We ran r2SCAN meta-GGA on Ca$_2$Rb$_3$H$_7$ (I4/mmm) and found that its shear modulus is 15.5 GPa, its E-modulus is 37.3 GPa, its Poisson ratio is 0.21, its D$_{calc}$ is 2.37 g/cm3, its bulk modulus under hydrostatic loading is 21.1 GPa and its universal anisotropic index is 0.13.
We ran r²SCAN+U on Bi5CoFe4O15 (P1) and found that its shear modulus is 30.5 GPa, its E-modulus is 80.9 GPa, its Poisson ratio is 0.33, its D$_{calc}$ is 7.71 g/cm3, its bulk modulus under hydrostatic loading is 70.3 GPa and its universal anisotropic index is 11.
We ran r2SCAN meta-GGA on Y3Pt7Cu2 (R-3m) and found that its shear modulus is 57.4 GPa, its E-modulus is 155 GPa, its Poisson ratio is 0.35, its D$_{calc}$ is 13.8 g/cm3, its bulk modulus under hydrostatic loading is 176 GPa and its universal anisotropic index is 0.91.
We ran r2SCAN meta-GGA on La2Au3Al6 (P-62m) and found that its shear modulus is 35.3 GPa, its E-modulus is 94.0 GPa, its Poisson ratio is 0.33, its D$_{calc}$ is 7.38 g/cm3, its bulk modulus under hydrostatic loading is 91.9 GPa and its universal anisotropic index is 0.70.
We ran r²SCAN+rVV10 on Sn$_2$NaCl$_5$ (Pnnm) and found that its shear modulus is 10.4 GPa, its E-modulus is 26.2 GPa, its Poisson ratio is 0.26, its D$_{calc}$ is 3.48 g/cm3, its bulk modulus under hydrostatic loading is 17.7 GPa and its universal anisotropic index is 0.74.
When Sc$_4$GeP$_2$ (Cmcm) is calculated with r2SCAN meta-GGA, the shear modulus is 48.7 GPa, the E-modulus is 124 GPa, the Poisson ratio is 0.27, the D$_{calc}$ is 3.65 g/cm3, the bulk modulus under hydrostatic loading is 89.0 GPa and the universal anisotropic index is 0.35.
We ran r2SCAN meta-GGA on Al$_2$Zn$_3$Ag$_2$ (C2/m) and found that its shear modulus is 20.3 GPa, its E-modulus is 56.7 GPa, its Poisson ratio is 0.40, its D$_{calc}$ is 7.06 g/cm3, its bulk modulus under hydrostatic loading is 88.8 GPa and its universal anisotropic index is 6.2.
When C4H2Cl2N2 (P21/c) is calculated with r²SCAN+rVV10, the shear modulus is 5.1 GPa, the E-modulus is 13.5 GPa, the Poisson ratio is 0.32, the D$_{calc}$ is 1.83 g/cm3, the bulk modulus under hydrostatic loading is 11.7 GPa and the universal anisotropic index is 5.4.
When RbLaSiS4 (Pnma) is calculated with r²SCAN+rVV10, the shear modulus is 9.3 GPa, the E-modulus is 25.0 GPa, the Poisson ratio is 0.34, the D$_{calc}$ is 3.42 g/cm3, the bulk modulus under hydrostatic loading is 26.3 GPa and the universal anisotropic index is 4.1. As measured, RbLaSiS4 (orthorhombic) has a density of 3.358 g/cm³ (single crystal, X-ray density).
We ran r²SCAN+rVV10 on LaSbAs$_2$ (Cm) and found that its shear modulus is 37.1 GPa, its E-modulus is 92.7 GPa, its Poisson ratio is 0.25, its D$_{calc}$ is 6.49 g/cm3, its bulk modulus under hydrostatic loading is 61.1 GPa and its universal anisotropic index is 0.77.
We ran r2SCAN meta-GGA on Zn$_2$V$_5$C$_3$ (R$\bar{3}$m) and found that its shear modulus is 127 GPa, its E-modulus is 310 GPa, its Poisson ratio is 0.22, its D$_{calc}$ is 6.21 g/cm3, its bulk modulus under hydrostatic loading is 186 GPa and its universal anisotropic index is 0.11.
When ScYBa$_3$S$_6$ (R$\bar{3}$c) is calculated with r²SCAN+rVV10, the shear modulus is 34.0 GPa, the E-modulus is 84.9 GPa, the Poisson ratio is 0.25, the D$_{calc}$ is 4.23 g/cm3, the bulk modulus under hydrostatic loading is 55.7 GPa and the universal anisotropic index is 0.19.
When MgMnB2O5 (P-1) is calculated with r²SCAN+U, the shear modulus is 52.3 GPa, the E-modulus is 138 GPa, the Poisson ratio is 0.31, the D$_{calc}$ is 3.35 g/cm3, the bulk modulus under hydrostatic loading is 115 GPa and the universal anisotropic index is 1.5.
When SrLa2GeN4 (Cmcm) is calculated with r2SCAN meta-GGA, the shear modulus is 49.5 GPa, the E-modulus is 129 GPa, the Poisson ratio is 0.30, the D$_{calc}$ is 5.96 g/cm3, the bulk modulus under hydrostatic loading is 107 GPa and the universal anisotropic index is 0.59.
When Sc8As3SeS4 (R-3m) is calculated with r2SCAN meta-GGA, the shear modulus is 62.5 GPa, the E-modulus is 154 GPa, the Poisson ratio is 0.23, the D$_{calc}$ is 4.31 g/cm3, the bulk modulus under hydrostatic loading is 95.7 GPa and the universal anisotropic index is 0.58.
We ran r2SCAN meta-GGA on NaSn$_4$P$_3$O$_{12}$ (R3c) and found that its shear modulus is 13.7 GPa, its E-modulus is 32.7 GPa, its Poisson ratio is 0.19, its D$_{calc}$ is 3.98 g/cm3, its bulk modulus under hydrostatic loading is 17.5 GPa and its universal anisotropic index is 0.39. Experiment gives NaSn4P3O12 (R3c) a density of 4.099 g/cm³ (calculated from X-ray cell, X-ray diffraction).
When EuPtGe (P213) is calculated with r2SCAN meta-GGA, the shear modulus is 20.0 GPa, the E-modulus is 55.5 GPa, the Poisson ratio is 0.39, the D$_{calc}$ is 10 g/cm3, the bulk modulus under hydrostatic loading is 83.8 GPa and the universal anisotropic index is 0.86.
When YCa$_5$Se$_6$ (C2/m) is calculated with r²SCAN+rVV10, the shear modulus is 40.0 GPa, the E-modulus is 97.8 GPa, the Poisson ratio is 0.22, the D$_{calc}$ is 4.19 g/cm3, the bulk modulus under hydrostatic loading is 58.8 GPa and the universal anisotropic index is 0.62.
We ran r2SCAN meta-GGA on La4Zn3Si (P4/mmm) and found that its shear modulus is 18.0 GPa, its E-modulus is 48.3 GPa, its Poisson ratio is 0.34, its D$_{calc}$ is 6.13 g/cm3, its bulk modulus under hydrostatic loading is 49.9 GPa and its universal anisotropic index is 0.76.
When Rh$_4$NiCr$_3$ (I4/mmm) is calculated with r2SCAN meta-GGA, the shear modulus is 113 GPa, the E-modulus is 283 GPa, the Poisson ratio is 0.26, the D$_{calc}$ is 9.88 g/cm3, the bulk modulus under hydrostatic loading is 195 GPa and the universal anisotropic index is 0.76.
When Ru$_5$Cr (Amm2) is calculated with r2SCAN meta-GGA, the shear modulus is 174 GPa, the E-modulus is 434 GPa, the Poisson ratio is 0.25, the D$_{calc}$ is 11.5 g/cm3, the bulk modulus under hydrostatic loading is 286 GPa and the universal anisotropic index is 0.04.
We ran r2SCAN meta-GGA on ZnPt$_2$TiCa (I$\bar{4}$m2) and found that its shear modulus is 26.1 GPa, its E-modulus is 72.8 GPa, its Poisson ratio is 0.39, its D$_{calc}$ is 9.47 g/cm3, its bulk modulus under hydrostatic loading is 110 GPa and its universal anisotropic index is 0.66.
When Zn$_2$NbTi (P4/mmm) is calculated with r2SCAN meta-GGA, the shear modulus is 65.7 GPa, the E-modulus is 169 GPa, the Poisson ratio is 0.29, the D$_{calc}$ is 7.28 g/cm3, the bulk modulus under hydrostatic loading is 134 GPa and the universal anisotropic index is 1.4.
When K$_2$PtC$_4$N$_4$Cl$_2$ (P2$_1$/c) is calculated with r2SCAN meta-GGA, the shear modulus is 7.4 GPa, the E-modulus is 19.0 GPa, the Poisson ratio is 0.28, the D$_{calc}$ is 2.84 g/cm3, the bulk modulus under hydrostatic loading is 13.0 GPa and the universal anisotropic index is 1.2.
We ran r2SCAN meta-GGA on Al$_3$Ir$_2$NiTi$_3$ (P$\bar{6}$2m) and found that its shear modulus is 94.9 GPa, its E-modulus is 243 GPa, its Poisson ratio is 0.28, its D$_{calc}$ is 8.38 g/cm3, its bulk modulus under hydrostatic loading is 184 GPa and its universal anisotropic index is 0.08.
When Y3Mg3Zn2Al (P-62m) is calculated with r2SCAN meta-GGA, the shear modulus is 29.3 GPa, the E-modulus is 75.3 GPa, the Poisson ratio is 0.28, the D$_{calc}$ is 3.98 g/cm3, the bulk modulus under hydrostatic loading is 57.7 GPa and the universal anisotropic index is 2.4.
We ran r²SCAN+rVV10 on Al$_2$GaBiS$_6$ (C2/c) and found that its shear modulus is 11.6 GPa, its E-modulus is 29.3 GPa, its Poisson ratio is 0.26, its D$_{calc}$ is 3.57 g/cm3, its bulk modulus under hydrostatic loading is 15.4 GPa and its universal anisotropic index is 1.7.
We ran r2SCAN meta-GGA on LuPrO$_3$ (Pnma) and found that its shear modulus is 75.9 GPa, its E-modulus is 196 GPa, its Poisson ratio is 0.29, its D$_{calc}$ is 8.37 g/cm3, its bulk modulus under hydrostatic loading is 156 GPa and its universal anisotropic index is 0.08.
We ran r2SCAN meta-GGA on Bi$_2$La$_5$O$_{12}$ (C2/m) and found that its shear modulus is 46.7 GPa, its E-modulus is 124 GPa, its Poisson ratio is 0.33, its D$_{calc}$ is 6.84 g/cm3, its bulk modulus under hydrostatic loading is 121 GPa and its universal anisotropic index is 0.23.
We ran r2SCAN meta-GGA on Ir$_5$CrTi$_6$ (Cmmm) and found that its shear modulus is 91.2 GPa, its E-modulus is 242 GPa, its Poisson ratio is 0.33, its D$_{calc}$ is 12.3 g/cm3, its bulk modulus under hydrostatic loading is 234 GPa and its universal anisotropic index is 0.17.
When Ni$_3$HfSc$_2$ (Cmmm) is calculated with r2SCAN meta-GGA, the shear modulus is 45.0 GPa, the E-modulus is 121 GPa, the Poisson ratio is 0.34, the D$_{calc}$ is 7.80 g/cm3, the bulk modulus under hydrostatic loading is 123 GPa and the universal anisotropic index is 0.16.
We ran r2SCAN meta-GGA on BaAl2Si2 (Cmcm) and found that its shear modulus is 34.6 GPa, its E-modulus is 87.0 GPa, its Poisson ratio is 0.26, its D$_{calc}$ is 3.43 g/cm3, its bulk modulus under hydrostatic loading is 59.8 GPa and its universal anisotropic index is 0.41.